Computed values

[r²SCAN] trigonal Ta2Zn4O9 (space group P-3c1, no. 165): rms displacement along one axis at 0 K (Zn) = 0.044 Å, rms displacement along one axis at 0 K (Ta) = 0.028 Å, rms displacement along one axis at 0 K (O) = 0.055 Å
[r²SCAN] tetragonal Bi2Ni4Ti3Sb2 (space group I-42m, no. 121): rms displacement along one axis at 0 K (Ti) = 0.041 Å, rms displacement along one axis at 0 K (Ni) = 0.040 Å, rms displacement along one axis at 0 K (Bi) = 0.030 Å, rms displacement along one axis at 0 K (Sb) = 0.033 Å
[r²SCAN] cubic Al5CuSe8 (space group F-43m, no. 216): rms displacement along one axis at 0 K (Cu) = 0.050 Å, rms displacement along one axis at 0 K (Al) = 0.054 Å, rms displacement along one axis at 0 K (Se) = 0.040 Å
[r²SCAN] ilmenite NaBiO3 (space group R-3): rms displacement along one axis at 0 K (Na) = 0.066 Å, rms displacement along one axis at 0 K (Bi) = 0.030 Å, rms displacement along one axis at 0 K (O) = 0.059 Å
[r2SCAN+U] alpha-VSr2O4 (space group I4/mmm, no. 139): rms displacement along one axis at 0 K (Sr) = 0.039 Å, rms displacement along one axis at 0 K (V) = 0.037 Å, rms displacement along one axis at 0 K (O) = 0.059 Å
[r²SCAN] melilite-type Be2Nd2SiO7: rms displacement along one axis at 0 K (Nd) = 0.030 Å, rms displacement along one axis at 0 K (Be) = 0.058 Å, rms displacement along one axis at 0 K (Si) = 0.039 Å, rms displacement along one axis at 0 K (O) = 0.053 Å
[r²SCAN] TiAl2 (space group Cmmm): rms displacement along one axis at 0 K (Ti) = 0.041 Å, rms displacement along one axis at 0 K (Al) = 0.049 Å
[r²SCAN] orthorhombic Ti6Ge5 (space group Ibam, no. 72): rms displacement along one axis at 0 K (Ti) = 0.043 Å, rms displacement along one axis at 0 K (Ge) = 0.039 Å
[r²SCAN] rhombohedral ReSc6O12 (space group R-3, no. 148): rms displacement along one axis at 0 K (Sc) = 0.042 Å, rms displacement along one axis at 0 K (Re) = 0.026 Å, rms displacement along one axis at 0 K (O) = 0.055 Å
[r2SCAN+U] monoclinic FeTeO3F (space group P21/c, no. 14): rms displacement along one axis at 0 K (Fe) = 0.040 Å, rms displacement along one axis at 0 K (Te) = 0.034 Å, rms displacement along one axis at 0 K (O) = 0.060 Å, rms displacement along one axis at 0 K (F) = 0.061 Å
[r²SCAN] rhombohedral MgCsH3 (space group R-3m, no. 166): rms displacement along one axis at 0 K (Cs) = 0.046 Å, rms displacement along one axis at 0 K (Mg) = 0.060 Å, rms displacement along one axis at 0 K (H) = 0.149 Å
[r2SCAN+rVV10] rhombohedral Sr3P2S8 (space group R-3c, no. 167): rms displacement along one axis at 0 K (Sr) = 0.048 Å, rms displacement along one axis at 0 K (P) = 0.050 Å, rms displacement along one axis at 0 K (S) = 0.058 Å
[r2SCAN+rVV10] C2H6ClCuSe (space group P21/c): rms displacement along one axis at 0 K (Cu) = 0.059 Å, rms displacement along one axis at 0 K (C) = 0.082 Å, rms displacement along one axis at 0 K (H) = 0.161 Å, rms displacement along one axis at 0 K (Se) = 0.049 Å, rms displacement along one axis at 0 K (Cl) = 0.068 Å
[r²SCAN] half-Heusler SnAuSc (space group F-43m, no. 216): rms displacement along one axis at 0 K (Sc) = 0.045 Å, rms displacement along one axis at 0 K (Au) = 0.032 Å, rms displacement along one axis at 0 K (Sn) = 0.035 Å
[r2SCAN+rVV10] orthorhombic Sr3Te2Se (space group Immm, no. 71): rms displacement along one axis at 0 K (Sr) = 0.045 Å, rms displacement along one axis at 0 K (Te) = 0.040 Å, rms displacement along one axis at 0 K (Se) = 0.046 Å
[r²SCAN] AuSc3O6 (space group P-1): rms displacement along one axis at 0 K (Au) = 0.027 Å, rms displacement along one axis at 0 K (Sc) = 0.042 Å, rms displacement along one axis at 0 K (O) = 0.054 Å